1. monoclinic ordered WTe0.25S1.75 (Pm): r2SCAN+rVV10 (remark: doubtful: it includes the strain energy of another functional's geometry) WTe2–WS2 mixing energy (Pmn21 endmembers as reference) -5.655 meV per atom